Calculated properties

Crystal	Space group	Functional	Result
Y3Ni4Ge4	Immm	r2SCAN	absorptive part ε_2 of the interband dielectric function averaged from 800 to 2500 nm 23
K2NaAlSb2	Ibam	r²SCAN+rVV10	∂E_g/∂p 43.0 meV/GPa; theoretical derivative of the band gap with respect to ln V -0.96 eV; theoretical logarithmic volume derivative of the minimum direct bandgap -0.48 eV; bulk modulus −V(∂P/∂V) 22.2 GPa
Lu3Ir2Ge3	Cmcm	r2SCAN	Ir–Ge nearest-neighbor distance 2.46 Å; Lu–Ir nearest-neighbor distance 2.91 Å; Lu–Ge nearest-neighbor distance 2.97 Å
Li3CmAs2	P-3m1	r2SCAN	interband contribution to ε_2 at 0.5 eV 0.08; interband contribution to ε_2 at 0.75 eV 0.03; interband contribution to ε_2 at 1 eV 1.2; interband contribution to ε_2 at 1.25 eV 4.0; interband contribution to ε_2 at 1.5 eV 5.6; interband contribution to ε_2 at 2 eV 9.9
CdMoF6	R-3	HSE06	theoretical bandgap 2.27 eV
BaSr2Al	P4/mmm	r2SCAN	total magnetic moment per atom 0.00 μ_B/atom
Ti2V4In3N3	C2/c	r2SCAN	atomic volume 13.8 Å^3/atom
BiMn2SnO6	P1	r²SCAN+U	elastic stiffness C45 -1.5 GPa; elastic stiffness C46 15.1 GPa; elastic stiffness C56 0.5 GPa
Ta3Mo2Rh	Cmmm	r2SCAN	colour parameter L* 84; redness (a*) -3; b* 5; C*_ab 6
SrCoRuO5	C2/c	r²SCAN+U	EFG V_zz (Sr) 11.5 ×10²¹ V/m²; electric field gradient asymmetry η at the strontium nucleus 0.11; magnitude of the Sr quadrupole coupling constant 84.9 MHz; highest-frequency Sr NQR line 14.1 MHz; EFG V_zz (Co) -13.0 ×10²¹ V/m²; electric field gradient asymmetry η at the cobalt nucleus 0.68
KBeMnSe3	Cmcm	r2SCAN	magnitude of the Be quadrupole coupling constant 0.142 MHz; highest-frequency Be NQR line 0.074 MHz; EFG V_zz (Mn) 1.72 ×10²¹ V/m²; electric field gradient asymmetry η at the manganese nucleus 0.04; magnitude of the Mn quadrupole coupling constant 13.7 MHz; highest-frequency Mn NQR line 4.12 MHz
Mg6RhAg	I4/mmm	r2SCAN	colour parameter L* 85; redness (a*) 0.00; b* -3; C*_ab 3